Relaxed structures from a DFT study of a free-standing 2.96 nm thick (110) film of Rh (Fm-3m); 22 atomic layers

They can include metastable forms, forms that only their symmetry keeps from distorting, and reference structures, such as a clean host or a free molecule. Many lattices were held, and may come from another functional.

A film (22 Rh atoms), relaxed in PBEsol:
22
Lattice="2.6902 0 0 0 3.8045 0 0 0 43.2" pbc="T T F"
Rh 1.345 1.902 7.739
Rh 0 0 8.919
Rh 1.345 1.902 10.291
Rh 0 0 11.627
Rh 1.345 1.902 12.927
Rh 0 0 14.272
Rh 1.345 1.902 15.611
Rh 0 0 16.931
Rh 1.345 1.902 18.273
Rh 0 0 19.606
Rh 1.345 1.902 20.931
Rh 0 0 22.269
Rh 1.345 1.902 23.594
Rh 0 0 24.927
Rh 1.345 1.902 26.269
Rh 0 0 27.589
Rh 1.345 1.902 28.928
Rh 0 0 30.273
Rh 1.345 1.902 31.573
Rh 0 0 32.909
Rh 1.345 1.902 34.281
Rh 0 0 35.461

A film (22 Rh atoms), relaxed in r2SCAN:
22
Lattice="2.6902 0 0 0 3.8045 0 0 0 43.2" pbc="T T F"
Rh 1.345 1.902 7.597
Rh 0 0 8.797
Rh 1.345 1.902 10.17
Rh 0 0 11.533
Rh 1.345 1.902 12.844
Rh 0 0 14.196
Rh 1.345 1.902 15.553
Rh 0 0 16.886
Rh 1.345 1.902 18.238
Rh 0 0 19.586
Rh 1.345 1.902 20.924
Rh 0 0 22.276
Rh 1.345 1.902 23.614
Rh 0 0 24.962
Rh 1.345 1.902 26.314
Rh 0 0 27.647
Rh 1.345 1.902 29.004
Rh 0 0 30.356
Rh 1.345 1.902 31.667
Rh 0 0 33.03
Rh 1.345 1.902 34.403
Rh 0 0 35.603

A film (22 Rh atoms, net moment 2.5 μB), relaxed in r2SCAN:
22
Lattice="2.6902 0 0 0 3.8045 0 0 0 43.2" pbc="T T F"
Rh 1.345 1.902 7.588
Rh 0 0 8.787
Rh 1.345 1.902 10.181
Rh 0 0 11.532
Rh 1.345 1.902 12.844
Rh 0 0 14.2
Rh 1.345 1.902 15.553
Rh 0 0 16.885
Rh 1.345 1.902 18.238
Rh 0 0 19.585
Rh 1.345 1.902 20.924
Rh 0 0 22.276
Rh 1.345 1.902 23.615
Rh 0 0 24.962
Rh 1.345 1.902 26.315
Rh 0 0 27.647
Rh 1.345 1.902 29
Rh 0 0 30.356
Rh 1.345 1.902 31.668
Rh 0 0 33.019
Rh 1.345 1.902 34.413
Rh 0 0 35.612
